Computed values

Task: estimate the GGA-PBEsol result for a neutral native gold interstitial in Au<sub>6</sub>Ba<sub>2</sub>Ge<sub>3</sub> (space group P31m) (33-atom cell, from the pure elements).
Answer: formation energy -0.20 eV

Task: estimate the PET-OMat-S (machine-learned potential) result for a neutral sulfur monovacancy (site 6 of 10) in S<sub>5</sub>V<sub>3</sub> (space group P1) (32-atom cell, V-rich).
Answer: formation energy 0.79 eV

Q: What does GGA-PBEsol give for a neutral sulfur-on-antimony antisite defect (site 3 of 4) in a sheet of ordered Sb<sub>2</sub>S<sub>0.5</sub>Te<sub>2.5</sub> (20-atom cell, from the pure elements)?
A: The formation energy is 1.12 eV.

Q: What does PET-OMat-S (machine-learned potential) give for a neutral gallium monovacancy (site 2 of 2) in ordered BaIn<sub>0.5</sub>Ga<sub>1.5</sub> (space group Fmmm) (24-atom cell, from the pure elements)?
A: The formation energy is 1.30 eV.

Task: estimate the r2SCAN+D3(BJ)-ATM result for a neutral tellurium monovacancy (next to 1 Hg and 3 Zn) in HgSeTe<sub>3</sub>Zn<sub>3</sub> (space group Amm2) (32-atom cell, from the pure elements).
Answer: formation energy 1.71 eV

Task: estimate the OFR2 result for a neutral native silver interstitial in Ag<sub>3</sub>RbSe<sub>2</sub> (space group P-3m1) (36-atom cell, from the pure elements) (remark: doubtful: it includes the strain energy of another functional's geometry).
Answer: formation energy 1.39 eV

Q: What does GGA-PBEsol give for a neutral Mo-on-P antisite (site 4 of 7) in Ta2W2Mo3P7 (space group P3m1) (56-atom cell, from the pure elements)?
A: The formation energy is 5.35 eV.

Q: What does HSE06 hybrid DFT give for a neutral S vacancy (next to 1 Hg and 5 Mg) in Mg3HgS4 (space group Cmmm) (32-atom cell, from the pure elements) (remark: doubtful: it includes the strain energy of another functional's geometry)?
A: The formation energy is 1.65 eV.